We ran r2SCAN meta-GGA on Sc2Ni3Si(10-10) surface in P6_3/mmc (Sc2Ni-terminated, with 2 Ni beneath) and found that its WF is 3.65 eV. We ran r2SCAN meta-GGA on the (100) surface of rock-salt ScS in Fm-3m (ending in ScS over ScS) and found that its WF is 2.73 eV. We ran r2SCAN meta-GGA on the (001) surface of HoPdGa in Pnma (ending in Ho over Pd) and found that its WF is 3.26 eV. We ran r2SCAN meta-GGA on MgPd4Cu3(001) surface in P4/mmm (terminated by 2 Cu, with 2 Pd beneath) and found that its WF is 4.48 eV. We ran r2SCAN meta-GGA on the (001) surface of MnFe4SiB2 in I4/mcm (ending in half a plane of Si over 2 Fe) and found that its WF is 4.70 eV. When B20 manganese monosilicide(111) surface (Mn-terminated, with 3 Si beneath) is calculated with r2SCAN meta-GGA, the WF is 4.08 eV. When SrRhIrGa2(001) surface in I-4m2 (Sr-terminated, with Ga beneath) is calculated with r2SCAN meta-GGA, the WF is 2.29 eV. When YAl(110) surface in Cmcm (Y-terminated, with Al beneath) is calculated with r2SCAN meta-GGA, the WF is 2.39 eV.